DFT results

gaseous PdBr2, name: palladium dibromide by ωB97X-D3(BJ) => zero-point energy 0.042 eV
gaseous InMe(OiPr), name: isopropoxo(methyl)indium by ωB97X-D3(BJ) => zero-point energy 3.615 eV
gaseous Al(acac)3⁺, doublet, cation of: tris(acetylacetonato)aluminium by ωB97X-D3(BJ) => zero-point energy 9.316 eV
gaseous HfMe(OMe)⁺, doublet, cation of: methoxo(methyl)hafnium by ωB97X-D3(BJ) => zero-point energy 2.069 eV
gaseous CoCl(CO)⁻, doublet, anion of: carbonylchlorocobalt by ωB97X-D3(BJ) => zero-point energy 0.248 eV, lowest harmonic wavenumber 85 cm-1, highest harmonic wavenumber 1956 cm-1
gaseous SiH3⁺, singlet, cation of: silyl radical by ωB97X-D3(BJ) => zero-point energy 0.609 eV
gaseous Se(OH)(OiPr)⁺, doublet, cation of: hydroxo(isopropoxo)selenium by ωB97X-D3(BJ) (remark: the ion is at best metastable) => zero-point energy 3.055 eV
gaseous N2H, name: diazenyl radical by ωB97X-D3(BJ) (remark: the neutral has a lower form) => zero-point energy 0.370 eV
gaseous HfCl(OH)⁺, doublet, cation of: chloro(hydroxo)hafnium by ωB97X-D3(BJ) => zero-point energy 0.385 eV
gaseous SiH2(nPr)⁺, singlet, cation of: dihydrido(propyl)silicon by ωB97X-D3(BJ) => zero-point energy 3.024 eV
gaseous Re(OH)3⁻, quartet, anion of: trihydroxorhenium by ωB97X-D3(BJ) => zero-point energy 1.065 eV, lowest harmonic wavenumber 114 cm-1, highest harmonic wavenumber 3896 cm-1
gaseous Ti(NEtMe)⁻, triplet, anion of: (ethylmethylamido)titanium by ωB97X-D3(BJ) => zero-point energy 2.959 eV
gaseous HfCpMe2, name: (cyclopentadienyl)dimethylhafnium by ωB97X-D3(BJ) => zero-point energy 4.125 eV
gaseous W(SiMe3)F5, name: pentafluoro(trimethylsilyl)tungsten by ωB97X-D3(BJ) => zero-point energy 3.386 eV
gaseous GeH(SiH3), name: hydrido(silyl)germanium by ωB97X-D3(BJ) => zero-point energy 0.826 eV, lowest harmonic wavenumber 93 cm-1, highest harmonic wavenumber 2232 cm-1
gaseous AlMe2(NMe2)⁺, doublet, cation of: (dimethylamido)dimethylaluminium by ωB97X-D3(BJ) => zero-point energy 4.162 eV